First-principles data

BiSbSTe₂ (space group R3m) by PET-OMat-S+D3(BJ) (machine-learned potential) => B_0 39 GPa